First-principles data

gaseous S(OiPr)2, name: diisopropoxosulfur / ωB97X-D3(BJ) / net atomic charge of sulfur in the Hirshfeld scheme: 0.12 e / Hirshfeld charge on each isopropoxo ligand: -0.06 e